First-principles data

We ran DFT-r2SCAN on interstitial hydrogen paired with hafnium substituting for aluminum in alpha-aluminum oxide in No. 167 (charge -1, C1 but nearly C3 symmetry, local vibrational mode: the 2nd highest of 3) and found that its H→D isotope shift of the defect's harmonic vibrational frequency is -313.8 cm⁻¹, its ratio of harmonic wavenumbers before and after replacing the H atom in the defect with deuterium is 1.349 and its harmonic isotopic shift on replacing ¹⁶O with ¹⁸O at a site 2.11 Å from the defect's H is -2.2 cm⁻¹.